Computed values

* Si on Ga's site with added H near the interface of SiO2 on the polar faces of GaN, 3.3 Å into the GaN from interface 1, the Ga face, (0001), of GaN against SiO2: HSE06 (remark: one site in one model; not checked against measurements) passivation reaction energy Er (products minus reactants) using H2 molecules as the reference, with the Fermi level halfway between the GaN band edges 0.60 eV
* B replacing one Si atom near the interface of the SiO2/Si(001) stack after H addition, 0.6 Å into the Si from interface 1: HSE06 (remark: one site in one model; not checked against measurements) passivation energy E_pass vs. molecular H2 (EF = Ev + Eg/2 of Si, exothermic if negative) -0.96 eV
* N_O-H complex near the a-SiO2/a-InGaZnO4 interface, 6.5 Å into the amorphous InGaZnO4 from interface 1: r2SCAN (remark: one site in one model; includes a wider rearrangement of the stack; an unsure charge correction; the passivant doesn't stay bonded at the defect; not checked against measurements) passivation energy with respect to molecular H2 for EF at midgap of amorphous InGaZnO4 (exothermic < 0) -1.87 eV
* C on Ga's site with added H near the interface of Al2O3 on cation-terminated In0.5Ga0.5As(001), 2.9 Å into the In0.5Ga0.5As from interface 1, the upper cation-terminated (001) face of In0.5Ga0.5As against Al2O3: HSE06 (remark: one site in one model; includes a wider rearrangement of the stack; the defect moves or rebonds away from this site; not checked against measurements) passivation reaction energy Er (products minus reactants) using H2 molecules as the reference, with the Fermi level halfway between the In0.5Ga0.5As band edges -1.02 eV
* an O vacancy with added H near the interface of amorphous ZrO2 on amorphous Al2O3, 0.6 Å into the amorphous ZrO2 from interface 1: HSE06 (remark: one site in one model; a lower structure may be missing; the passivant doesn't stay bonded at the defect; a nearby site is lower; a lower state of another sort isn't counted; includes a wider rearrangement of the stack; its depth differs with its charge; not checked against measurements) passivation energy with respect to molecular H2 for EF at midgap of amorphous ZrO2 (exothermic < 0) -0.37 eV
* N on O's site with added H near the interface of amorphous HfO2 on amorphous In2O3, 5.5 Å into the amorphous In2O3 from interface 1: HISS (remark: one site in one model; includes a wider rearrangement of the stack; an unsure charge correction; the passivant doesn't stay bonded at the defect; not checked against measurements) passivation energy with respect to molecular H2 for EF at midgap of amorphous In2O3 (exothermic < 0) -2.80 eV
* oxygen-vacancy–hydrogen complex near the interface of amorphous-Al2O3-capped monolayer WSe2, 1.7 Å into the amorphous Al2O3 from interface 1: r2SCAN+rVV10 (remark: one site in one model; not checked against measurements) ΔE of passivation with a H2 molecular reference at EF = E_midgap(1L WSe2), negative = exothermic -0.56 eV
* V_O–H complex near the Al2SiO5/GaN(0001) interface, 1.1 Å into the amorphous Al2SiO5 from interface 2, the N face, (000-1), of GaN against Al2SiO5: r2SCAN (remark: one site in one model; a lower structure may be missing; the passivant doesn't stay bonded at the defect; includes a wider rearrangement of the stack; its depth differs with its charge; not checked against measurements) passivation reaction energy Er (products minus reactants) using H2 molecules as the reference, with the Fermi level halfway between the GaN band edges -1.20 eV
* (V_O + 2H) defect near the interface of HfO2/SiO2 with Si0.75Ge0.25(001) strained to the Si lattice, 0.9 Å into the amorphous SiO2 from interface 1, the upper (001) face of Si0.75Ge0.25 against SiO2: HISS (remark: one site in one model; not checked against measurements) passivation reaction energy Er (products minus reactants) using H2 molecules as the reference, with the Fermi level halfway between the Si0.75Ge0.25 band edges -1.47 eV
* S on Si's site with added H near the interface of Si4O5N2 on Si(001), 2.9 Å into the Si from interface 1: HISS (remark: one site in one model; not checked against measurements) passivation energy E_pass vs. molecular H2 (EF = Ev + Eg/2 of Si, exothermic if negative) -0.81 eV
* a Ga vacancy with added 2 H near the interface of amorphous Al2O3 on amorphous InGaZnO4, 2.2 Å into the amorphous InGaZnO4 from interface 1: HSE06 (remark: one site in one model; includes a wider rearrangement of the stack; not checked against measurements) passivation energy with respect to molecular H2 for EF at midgap of amorphous InGaZnO4 (exothermic < 0) -4.09 eV
* P on Ge's site with added H near the interface of pseudomorphic Si0.5Ge0.5 on Si(001), 3.5 Å into the Si0.5Ge0.5 from interface 1: HSE06 (remark: one site in one model; the passivant doesn't stay bonded at the defect; not checked against measurements) passivation reaction energy Er (products minus reactants) using H2 molecules as the reference, with the Fermi level halfway between the Si0.5Ge0.5 band edges 0.97 eV
* Si₂=N• dangling bond with added H near the polar-face Si3N4/Al0.25Ga0.75N interface, 4.6 Å into the amorphous Si3N4 from interface 2, the N face, (000-1), of Al0.25Ga0.75N against Si3N4: r2SCAN (remark: one site in one model; a lower structure may be missing; not checked against measurements) passivation reaction energy Er (products minus reactants) using H2 molecules as the reference, with the Fermi level halfway between the Al0.25Ga0.75N band edges -1.93 eV
* O dangling bond (backed by one Si) with added H near the interface of amorphous SiO2 on monolayer MoS2, 0.7 Å into the amorphous SiO2 from interface 2: HSE06+D3(BJ) (remark: one site in one model; includes a wider rearrangement of the stack; a lower structure may be missing; this method missed its lab check) ΔE of passivation with a H2 molecular reference at EF = E_midgap(1L MoS2), negative = exothermic -2.52 eV
* an N vacancy with added 2 H near the interface of Si3N4 on Si(001), 0.3 Å into the amorphous Si3N4 from interface 1: r2SCAN (remark: one site in one model; the defect moves or rebonds away from this site; not checked against measurements) passivation energy E_pass vs. molecular H2 (EF = Ev + Eg/2 of Si, exothermic if negative) -2.95 eV
* Si vacancy with added 3 H near the interface of pseudomorphic Si0.75Ge0.25 on Si(001), 3.4 Å into the Si0.75Ge0.25 from interface 1: r2SCAN (remark: one site in one model; not checked against measurements) passivation reaction energy Er (products minus reactants) using H2 molecules as the reference, with the Fermi level halfway between the Si0.75Ge0.25 band edges -1.65 eV
* an O vacancy with added H near the interface of orthorhombic HfO2(100) on amorphous SiO2, 0.7 Å into the orthorhombic HfO2 from interface 1: r2SCAN (remark: one site in one model; the defect moves or rebonds away from this site; the passivant doesn't stay bonded at the defect; its depth differs with its charge; not checked against measurements) passivation reaction energy with H2 molecules as atom reservoir (exothermic if negative), Fermi level at midgap of orthorhombic HfO2 -0.09 eV
* Ga dangling bond with N_3 back-bonding and an added H, near the Si3N4-on-GaN(1-100) interface, 0.6 Å into the GaN from interface 1: HSE06 (remark: one site in one model; a lower structure may be missing; not checked against measurements) passivation reaction energy Er (products minus reactants) using H2 molecules as the reference, with the Fermi level halfway between the GaN band edges 0.72 eV
* V_SiH_4 complex near the SiO2/Si0.75Ge0.25(110) interface with the Si0.75Ge0.25 strained to Si, 2.9 Å into the Si0.75Ge0.25 from interface 1: r2SCAN (remark: one site in one model; includes a wider rearrangement of the stack; its rebonding leaves an atom further out short of a bond; not checked against measurements) passivation reaction energy Er (products minus reactants) using H2 molecules as the reference, with the Fermi level halfway between the Si0.75Ge0.25 band edges -1.53 eV
* O vacancy with added 2 H near the interface of amorphous Al2O3 on SnO(001), 1.1 Å into the amorphous Al2O3 from interface 1: HISS (remark: one site in one model; not checked against measurements) passivation reaction energy Er (products minus reactants) using H2 molecules as the reference, with the Fermi level halfway between the SnO band edges -1.09 eV